Ba₂Ca(BO₃)₂ [R3̄m, no. 166]
functional: r2SCAN, of the electrons alone, at long wavelengths
index of refraction: 1.801
birefringence: 0.128

Na₂Li₂HfTe₄ [C2/m, no. 12]
functional: r2SCAN, of the electrons alone
index of refraction: 2.706
birefringence: 0.660

Li2BeCl4 [I-42m]
functional: r2SCAN, of the electrons alone, at long wavelengths
index of refraction: 1.560
birefringence: 0.006

SrRe2O8 [P4/nbm]
functional: r2SCAN, of the electrons alone, at long wavelengths
index of refraction: 1.539
birefringence: 0.003

CaMgMo2O8 [P-3m1]
functional: r2SCAN, of the electrons alone, at long wavelengths
index of refraction: 1.751
birefringence: 0.123

KNaAl₂O₄ [I4̄, no. 82]
functional: r2SCAN, of the electrons alone, at long wavelengths
index of refraction: 1.600
birefringence: 0.005

KAlF4 [Cmcm]
functional: r2SCAN, of the electrons alone, at long wavelengths
index of refraction: 1.373
birefringence: 0.010

Cs₂AgClF₈ [Immm, no. 71]
functional: r2SCAN, of the electrons alone, at long wavelengths
index of refraction: 1.608
birefringence: 0.267

TaNb3O10 [P1]
functional: r2SCAN, of the electrons alone, at long wavelengths
index of refraction: 2.350
birefringence: 0.263

KScTe₂ [R3̄m, no. 166]
functional: r2SCAN, of the electrons alone, at long wavelengths
index of refraction: 2.649
birefringence: 0.600

SrAlHO₂ [Ima2, no. 46]
functional: r2SCAN, of the electrons alone, at long wavelengths
index of refraction: 1.954
birefringence: 0.096

MgCdSnSe₄ [Pnma, no. 62]
functional: r2SCAN, of the electrons alone, at long wavelengths
index of refraction: 2.657
birefringence: 0.222

NaAgY₂S₄ [P2/m, no. 10]
functional: r2SCAN, of the electrons alone, at long wavelengths
index of refraction: 2.392
birefringence: 0.143

half-Heusler HfIrSb [F4̄3m, no. 216]
functional: r2SCAN, of the electrons alone
index of refraction: 3.782
birefringence: 0.000

tetragonal double perovskite barium holmium tantalate
functional: r2SCAN, of the electrons alone, at long wavelengths
index of refraction: 2.068
birefringence: 0.007

HoCuSnCl6 [R3]
functional: PBEsol, of the electrons alone, at long wavelengths
index of refraction: 2.031
birefringence: 0.059

NaSnP [P6₃mc, no. 186]
functional: r2SCAN, of the electrons alone, at long wavelengths
index of refraction: 2.982
birefringence: 0.702

RaSrHf₂O₆ [Cmcm, no. 63]
functional: r2SCAN, of the electrons alone, at long wavelengths
index of refraction: 2.061
birefringence: 0.007

ScTiNbO6 [P42]
functional: r2SCAN, of the electrons alone, at long wavelengths
index of refraction: 2.352
birefringence: 0.163

Ruddlesden–Popper Sr3Ti2O7 [I4/mmm]
functional: r2SCAN, of the electrons alone, at long wavelengths
index of refraction: 2.216
birefringence: 0.046

sodium monouranate [Cmmm, no. 65]
functional: r2SCAN, of the electrons alone, at long wavelengths
index of refraction: 1.755
birefringence: 0.545

Ba2Ge2TeO9 [I222]
functional: r2SCAN, of the electrons alone, at long wavelengths
index of refraction: 1.902
birefringence: 0.031